DFT results

[HSE06] V_O near the SiO2/Si0.5Ge0.5(001) interface, Si0.5Ge0.5 strained to Si, 0.1 Å into the Si0.5Ge0.5 from interface 2, at a site bonded to 2 Si, Fermi level at the VBM of Si0.5Ge0.5, against O2 molecules (remark: one site in one model; not checked against measurements): defect formation energy in charge state 0 = 5.25 eV
[transition-state theory on ωB97M-V//r2SCAN+rVV10] α-Al2O3(0001), hydroxylated, 15.3 bridging OH groups/nm², reaction O-H* + SiH2(NHtBu)2 → O-SiH2(NHtBu)* + tBuNH2 (first ligand exchange), in-plane supercell area 1.37 nm² (remark: r2SCAN+rVV10 missed its lab check on barriers; a higher saddle may lie on the way): log10 of the surface reaction rate constant in s⁻¹, starting from the adsorbed state, at 100 °C = -2.1, log10 of the surface reaction rate constant in s⁻¹, starting from the adsorbed state, at 200 °C = 0.9, log10 of the surface reaction rate constant in s⁻¹, starting from the adsorbed state, at 300 °C = 2.9, log10 of the surface reaction rate constant in s⁻¹, starting from the adsorbed state, at 400 °C = 4.2
[r2SCAN+rVV10//rev-vdW-DF2] CHCCH2O adsorbed on the Co (0001) facet (remark: the same calculation in rev-vdW-DF2 missed its lab check): formation energy relative to CH4(g), H2O(g) and H2(g) = 3.21 eV
[B2GP-PLYP-D3(BJ)//ωB97X-D3(BJ)] the gas-phase dissociative electron attachment e⁻ + InH2(SiMe3) → InH(SiMe3) + H⁻ (remark: not checked against measurements): thermochemical reaction threshold ΔE(0 K) = 2.35 eV
[ωB97X-D3(BJ)] gaseous AgO⁺, triplet, cation of: silver monoxide: zero-point energy = 0.012 eV, harmonic vibrational wavenumber = 187 1/cm
[r2SCAN] wurtzite GaN, pair made of an Al-for-Ga substitution and a F interstitial defect, charge +1, Cs symmetry, local vibrational mode: the highest of 7: mode kinetic energy fraction on N at 1.85 Å from the defect Al atom (higher value of 2 such neighbors) = 0.37, mode kinetic energy fraction on N at 1.85 Å from the defect Al atom (lower value of 2 such neighbors) = 0.23, proportion of the vibrational mode's kinetic energy localised on the aluminum of the defect = 0.23, vibration angle of the defect's Al atom with respect to the c-axis = 90 degrees
[r2SCAN] low-density non-crystalline InGaZnO4 (mass density 5.53 g/cm³), Ga atom (bonded to 4 O at 1.82 to 1.87 Å) (the higher in coupling of 2 such), sample 2, generated by quenching, no defect introduced (remark: such values missed their lab check; a learned potential made the glass): C_Q(⁷¹Ga) = -12.0 MHz, electric field gradient asymmetry parameter = 0.66
[RPBE//rev-vdW-DF2] C2H2 adsorbed on the Si-terminated CoSi2(111) surface (remark: the same calculation in rev-vdW-DF2 missed its lab check on binding energies): adsorption free energy in the harmonic approximation at 200 °C and 10 Pa = -0.54 eV, adsorption free energy in the harmonic approximation at 300 °C and 10 Pa = -0.27 eV, adsorption free energy in the harmonic approximation at 400 °C and 10 Pa = -0.01 eV
[transition-state theory on ωB97M-V//r2SCAN+rVV10] otherwise H-passivated 4H-SiC(000-1) surface with bilayer-high steps, reaction CH3* + H* → CH2* + H2(g) (elimination from an adsorbed fragment; the group's H leaves with the other site's H, and its C atom bonds to that site) at an atom of a step's edge and a top atom bonded to it (Si-CH3 and C-H), in-plane supercell area 2.62 nm² (remark: not checked against measurements): log10 of k in 1/s for the activated step at a temperature of 1100 °C = -2.8, log10 of k in 1/s for the activated step at a temperature of 1350 °C = 0.0, log10 of k in 1/s for the activated step at a temperature of 1600 °C = 2.0
[ωB97M-V//ωB97X-D3(BJ)] gaseous ZnMeBr, name: bromo(methyl)zinc (remark: not checked against measurements): first adiabatic ionization energy = 10.14 eV, adiabatic electron affinity (EA_a) = 0.24 eV, anion vertical electron detachment energy (VEDE) = 1.32 eV
[LDA] wurtzite AlN with B on 16.7% of the cation sites, with the dopants filling whole columns along c, stress-free, Al40B8N48 cell, single domain (remark: not checked against measurements): second-order elastic constant C11 = 435 GPa, second-order elastic constant C12 = 157 GPa, second-order elastic constant C13 = 127 GPa, second-order elastic constant C33 = 380 GPa, second-order elastic constant C44 = 134 GPa
[transition-state theory on ωB97M-V//r2SCAN+rVV10] methylated a-SiO2 (SiOCH model) with 2.8 Si-CH3 and 1.4 OH per nm², reaction O-H* + Ru(EtCp)2 → O-Ru(EtCp)* + EtCpH (Ru(EtCp)2 = bis(ethylcyclopentadienyl)ruthenium) at a full inhibitor layer of butyl(dimethylamino)dimethylsilane (bound by SiMe2(nBu)(NMe2) + H* → SiC6H15* + C2H7N; 0.7 per nm²), 10 Pa gas pressure, 1.45 nm² cell (remark: not checked against measurements; one patch of a glass that a learned potential made; the slab may have a lower form; with estimated vibrations): log10 of the site-normalized net reaction rate in s⁻¹ at 150 °C, with competing channels neglected = -28.7, log10 of the site-normalized net reaction rate in s⁻¹ at 250 °C, with competing channels neglected = -22.5, log10 of the site-normalized net reaction rate in s⁻¹ at 350 °C, with competing channels neglected = -18.7
[scalar-relativistic CCSD(T)] K–Cr pair (neutral atoms, isolated), unrestricted formalism, lowest electronic state obtained (remark: unlike r2SCAN's): net number of unpaired spins at a separation of 1.4 Å = 5
[r2SCAN-D4//ωB97X-D3(BJ)] gaseous RuCl2Br2⁻, quartet, anion of: dibromodichlororuthenium: ΔE_elec(sextet − quartet) = 0.05 eV, electronic energy of the S = 1/2 state relative to the S = 3/2 state = 0.52 eV
[r2SCAN] tetragonal (P42/nmc) Hf0.5Zr0.5O2 with Cd on 6.25% of the cation sites and compensating vacancies on 3.12% of the O sites, stress-free, one quasi-random Hf15Zr15Cd2O62 cell (remark: the same calculation in r2SCAN+rVV10 missed its lab check; the tetragonal cell is distorted, and is tetragonal only on average): mean static dielectric constant at fixed strain = 30.8, smallest principal static relative permittivity, strain-clamped = 25.1, intermediate principal low-frequency dielectric constant at constant strain, ionic plus electronic = 31.2, ε_max^S (static, largest principal value) = 36.2
[RPBE on r2SCAN+rVV10 geometries] a shorted capacitor of wurtzite AlN (0001) between W-ended WN(0001) electrodes, 8 cation planes thick, NiAs-type WN strained to fit the film, abrupt single-domain model (remark: the same calculation in HSE06 missed its lab check): Φn (P pointing away from the interface) = 1.94 eV, EC − EF at the interface that the polarisation points towards = 2.68 eV, Schottky barrier for holes ΦBp (P away from the contact) = 2.42 eV, Schottky barrier for holes ΦBp (P toward the contact) = 1.68 eV
[transition-state theory on rev-vdW-DF2//r2SCAN+rVV10] adsorbate-free GaAs(110), etch step HCl(g) → Cl (on 1 Ga) + H (on 1 As) (HCl splitting its H-Cl bond, starting over Ga and As), A_cell = 1.35 nm² (remark: not checked against measurements; a barrierless path may exist; a lower path may exist): base-10 logarithm of the reaction rate in s⁻¹ per unoccupied site, starting from the gaseous reactant at 1 Torr and 25 °C = 1.3, base-10 logarithm of the reaction rate in s⁻¹ per unoccupied site, starting from the gaseous reactant at 1 Torr and 250 °C = 1.9, base-10 logarithm of the reaction rate in s⁻¹ per unoccupied site, starting from the gaseous reactant at 1 Torr and 600 °C = 2.3, log10 k (k in s⁻¹, reaction from the adsorbed state, 25 °C) = 6.1, log10 k (k in s⁻¹, reaction from the adsorbed state, 250 °C) = 8.3, log10 k (k in s⁻¹, reaction from the adsorbed state, 600 °C) = 9.4
[PBEsol ΔSCF on r2SCAN+rVV10 geometries] clean Cu(111), surface Cu atom (bonded to 9 Cu, and to Al of the adsorbate; level with the adsorbate-free surface's top heavy atom; one of 2 alike) beside intact adsorbed AlHMe2, adsorbate coverage of 1.14 per nm² (remark: its lab check passed, but had no case like this): Cu 2p3/2 binding energy (referenced to the Fermi level, calibrated to one measured line) = 932.70 eV, Cu 2p3/2 BE shift from the substrate signal = -0.11 eV
[r2SCAN] amorphous In-Ga-Zn oxide (In:Ga:Zn = 4:1:1), O atom (bonded to 3 In and 1 Ga; 2.52 Å from the defect) at an O vacancy holding one H (charge -1; as H on metal; the missing O was bonded to 4 In; nearest metals In at 1.8 Å, In at 2.0 Å, In at 2.6 Å, In at 2.8 Å and In at 3.4 Å) (remark: not checked against measurements; a learned potential made the glass; it may ionize in a larger cell; metals trap two of the electrons, and in HSE06 such forms are almost never as stable as charge +1; without the cell's charged background, about 0.2 eV higher per unit of positive charge; with the core hole its sign may differ): initial-state ΔBE(O 1s) vs. the O mean in the defect-free film = 0.32 eV, initial-state O 1s core-level binding energy shift relative to the same atom in the defect-free structure = 0.15 eV
[PBEsol ΔSCF on r2SCAN+rVV10 geometries] distorted, bare (100) slab of cubic TaN, F atom (bonded to Ta of the surface; one of 2 alike) of reacted octafluorocyclobutane (split into C4F6 (on Ta) and 2 × F (on Ta)), adsorbate coverage of 0.65 per nm² (remark: its lab check passed, but had no case like this; the thin slab distorts; the surface is metastable, as it has a lower form; the slab is probably too thin, so it may be 0.4 eV off; other products may be lower): F 1s binding energy (referenced to the Fermi level, calibrated to one measured line) = 684.37 eV
[DD-PBE0 on HSE06 geometries] HfZrO4 (#7), Fe-for-Hf substitution, polar orthorhombic phase, Hf and Zr in alternate (001) planes, charge 0, spin 3, about C1 symmetry, nucleus: Fe with 6 O at 2.03 to 2.09 Å, part of the defect and with the most spin (remark: transition-metal guests' couplings missed their lab check; a lower, rearranged state exists; the orbital term is left out, and may be large): isotropic ⁵⁷Fe hyperfine coupling constant A_iso = -17.6 MHz, anisotropic ⁵⁷Fe hyperfine coupling constant b (A∥ = a + 2b) = 0.07 MHz
[CCSD(T)//ωB97X-D3(BJ)] gas-phase reaction e + IrF(CO)2 → CO⁺ + IrF(CO) + 2e (remark: not checked against measurements; includes a large, rough spin-orbit shift): thermochemical reaction threshold ΔE(0 K) = 16.56 eV
[TASK] substitutional Ga on an In site near the amorphous HfO2/amorphous In2O3 interface, 3.1 Å deep in a-In2O3, measured from interface 1 (remark: one site in one model; shallow levels aren't counted): energetically favored charge state with the Fermi level at the top of the valence band of amorphous In2O3 = 2 e, thermodynamically stable charge state for EF at the a-In2O3 CBM = 0.00 e
[CCSD(T) with measured sublimation enthalpies] the reaction 4 MoOCl3(g) + 4 CO(g) → Mo(s) + 3 MoCl4(g) + 4 CO2(g): ΔHr at 298 K = -2.39 eV